| crystal | space group | system | method | remark | defect formation energy [eV] |
|---|---|---|---|---|---|
| ordered In₀.₄Al₀.₆Sb | No. 8 | neutral aluminum-on-antimony antisite defect (site 5 of 5), 30-atom cell, from the pure elements | GGA-PBE | - | 1.98 |
| SnSi₅ | No. 119 | neutral silicon-on-tin antisite defect, 30-atom cell, Si-rich | MS2 | doubtful: it includes the strain energy of another functional's geometry | 0.13 |
| cadmium chloride | No. 166 | neutral native chlorine interstitial, 48-atom cell, Cd-rich | r2SCAN+D3(BJ) | - | 3.79 |
| ordered W₀.₅Mo₀.₅S₁.₂₅Se₀.₇₅ | No. 6 | neutral molybdenum-on-tungsten antisite defect (next to 4 S and 2 Se), 24-atom cell, from the pure elements | SevenNet-0+D3(BJ) (machine-learned potential) | - | -0.15 |
| ordered Zr₀.₅Ti₀.₅N | No. 166 | neutral zirconium-on-titanium antisite defect, 28-atom cell, from the pure elements | PET-MAD-S 1.6 (machine-learned potential) | - | 0.10 |
| alumotantite (aluminum tantalate) | - | neutral hydrogen interstitial, 48-atom cell, from the pure elements | GGA-PBEsol | - | 1.16 |
| Sn₂GeSi₉ | No. 157 | neutral silicon-site vacancy (next to 1 Ge, 1 Si and 2 Sn), 36-atom cell, from the pure elements | r²SCAN | doubtful | 1.79 |
| Al₃AsSb₂ | No. 8 | neutral antimony-site vacancy, under -1% of biaxial strain in the (001) plane, 30-atom cell, from the pure elements | PET-OMat-S (machine-learned potential) | - | 3.02 |
| Zr₂InC MAX phase | - | neutral native zirconium interstitial, 32-atom cell, from the pure elements | PET-MAD-S 1.6 (machine-learned potential) | - | 3.38 |
| LuAu₂In | No. 225 | neutral indium-site vacancy, 32-atom cell, from the pure elements | WC | doubtful: it includes the strain energy of another functional's geometry | 2.15 |
| sodium orthovanadate | No. 121 | neutral hydrogen interstitial, under +2.4% of biaxial strain in the (001) plane, 32-atom cell, from the pure elements | GGA-PBEsol | - | 1.19 |
| HfSnS₃Se | No. 156 | neutral sulfur-site vacancy (site 1 of 3), 24-atom cell, from the pure elements | MACE-MPA-0+D3(BJ) (machine-learned potential) | - | 1.87 |
| hexagonal cadmium telluride | - | neutral tellurium-site vacancy, 36-atom cell, Te-rich | GGA-PBEsol | doubtful: it includes the strain energy of another functional's geometry | 3.45 |
| WMoS2Se2 | P3m1 | neutral W vacancy, 24-atom cell, from the pure elements | LDA | doubtful: it includes the strain energy of another functional's geometry | 5.08 |
| tetragonal zirconium trialuminide | - | neutral zirconium-on-aluminum antisite defect (site 1 of 3), 40-atom cell, Al-rich | r²SCAN | - | 4.08 |
| GaAl₅N₆ | No. 157 | neutral nitrogen-site vacancy (site 1 of 3), 36-atom cell, from the pure elements | LDA | doubtful: it includes the strain energy of another functional's geometry | 6.78 |
| CdHgBe₃Se₅ | No. 44 | neutral selenium-site vacancy (site 5 of 5), 50-atom cell, from the pure elements | GGA-PBE | - | 1.29 |
| Sr2HfZrO6 | P4/mbm | neutral Zr-on-Hf antisite, 40-atom cell, from the pure elements | PET-OMat-S (machine-learned potential) | - | 0.46 |
| AlSb | Cmc21 | neutral Sb interstitial, under +1.2% of biaxial strain in the (11-20) plane, 32-atom cell, Al-rich | PET-OMat-S (machine-learned potential) | - | 2.62 |
| ordered W₀.₇₅Mo₀.₂₅SSe | No. 25 | neutral tungsten-on-sulfur antisite defect (next to 1 Mo and 2 W), 24-atom cell, from the pure elements | rev-vdW-DF2 | - | 6.33 |
| beryllium sulfate | No. 82 | neutral fluorine interstitial, 30-atom cell, from the pure elements | GGA-PBE | doubtful: it includes the strain energy of another functional's geometry | 1.14 |
| Sc₃AlIn₂N₆ | No. 157 | neutral aluminum-on-indium antisite defect, 36-atom cell, from the pure elements | RPBE | doubtful: it includes the strain energy of another functional's geometry | -2.78 |
| ScZnInO₄ | No. 160 | neutral zinc-on-scandium antisite defect, 28-atom cell, from the pure elements | GGA-PBEsol | - | 6.34 |
| TiVSi₄ | No. 13 | neutral vanadium-site vacancy, 24-atom cell, from the pure elements | r²SCAN | doubtful: it includes the strain energy of another functional's geometry | 3.29 |